DFT results

We ran rSCAN on Cs3P2Br4Cl5 [P1] (remark: doubtful: it includes the strain energy of another functional's geometry) and found that its energy of mixing from Cs3P2Cl9 and Cs3P2Br9 in the P-3m1 structure is 4.423 meV/atom.